Q: What does HSE06 with spin–orbit coupling give for the junction between ZnxCd1−xTe (x = 0.125) and HgxMg1−xTe (x = 0.3125), coherently strained to (001)-oriented Zn0.25Cd0.75Te?
A: The conduction-band edge of the second layer above that of the first layer is 0.0747 eV, the valence-band edge of the first layer above that of the second layer is 0.259 eV, the computed bandgap of the first layer is 1.30 eV and the computed bandgap of the second layer is 1.64 eV.

Measurements on the interface of AlSb with InAs find a conduction band offset of 1.36 eV (AlSb's edge is the higher, 298 K) and a valence band offset of 0.13 eV (in size).
Q: What does HSE06 with spin–orbit coupling give for InAs/AlSb on InP0.6875Sb0.3125(001)?
A: The conduction-band edge of the second layer above that of the first layer is 1.35 eV, the valence-band edge of the first layer above that of the second layer is -0.231 eV, the computed bandgap of the first layer is 0.300 eV and the computed bandgap of the second layer is 1.42 eV.

Task: estimate the HSE06 with spin–orbit coupling result for the junction between GaP and GaAs, coherently strained to (001)-oriented GaAs0.8125P0.1875.
Answer: conduction-band edge of the second layer above that of the first layer -0.00393 eV, valence-band edge of the first layer above that of the second layer -0.364 eV, computed bandgap of the first layer 1.72 eV and computed bandgap of the second layer 1.35 eV

Task: estimate the HSE06 with spin–orbit coupling result for the junction between InxGa1−xP (x = 0.3125) and GaAs, coherently strained to (001)-oriented AlAs.
Answer: conduction-band edge of the second layer above that of the first layer -0.268 eV, valence-band edge of the first layer above that of the second layer -0.385 eV, computed bandgap of the first layer 1.92 eV and computed bandgap of the second layer 1.27 eV

Task: estimate the a dielectric-dependent hybrid with spin–orbit coupling result for SrTiO3/NaTaO3 on NaTaO3(001) (remark: this method failed a lab check: barrier for electrons).
Answer: conduction-band edge of the second layer above that of the first layer 0.350 eV

Task: estimate the HSE06 with spin–orbit coupling result for the junction between Hg0.375Cd0.625S0.4375Te0.5625 and Zn0.1875Cd0.8125Se0.8125Te0.1875, coherently strained to (001)-oriented Hg0.4375Zn0.5625Te.
Answer: conduction-band edge of the second layer above that of the first layer 0.270 eV, valence-band edge of the first layer above that of the second layer 0.267 eV, computed bandgap of the first layer 0.658 eV and computed bandgap of the second layer 1.19 eV

Q: What does HSE06 with spin–orbit coupling give for the junction between MgTe and CdTe, coherently strained to (110)-oriented CdTe?
A: The conduction-band edge of the second layer above that of the first layer is -0.955 eV, the valence-band edge of the first layer above that of the second layer is -0.670 eV, the computed bandgap of the first layer is 2.89 eV and the computed bandgap of the second layer is 1.27 eV.

Q: What does HSE06 with spin–orbit coupling give for CdTe/Zn0.4375Mg0.5625Te on CdTe(001)?
A: The conduction-band edge of the second layer above that of the first layer is 0.699 eV, the valence-band edge of the first layer above that of the second layer is 0.255 eV, the computed bandgap of the first layer is 1.27 eV and the computed bandgap of the second layer is 2.22 eV.